Formula & Case & Theory & Result \\
\hline
silicon nitride cluster model SiF$_{3}$-NH$_{2}$ in the second intermediate state of its H$_{3}$PO$_{4}$-facilitated Si–N hydrolysis in water & 3 further explicit waters, etchant at 1 mol/L, associative path; at this point: adduct & B3LYP-D4/C-PCM & distance between the central Si and the leaving N 1.928 Å; Si-O bond length (entering group) 1.653 Å; ∠(new bond, bond to LG) 88 deg \\
transition state of the second step of aqueous silicon–nitrogen bond cleavage by HF in the silicon nitride model compound Si(NH$_{2}$)F$_{2}$–NHSiH$_{3}$ & 3 further explicit waters, etchant at 1 mol/L, associative path; at this point: Si-O forms & B3LYP-D4/C-PCM & distance between the central Si and the leaving N 1.713 Å; imaginary frequency (absolute value) 82 cm^-1; d(Si–O) of the forming bond 2.855 Å; angle between the forming bond and the leaving-group bond 174 deg \\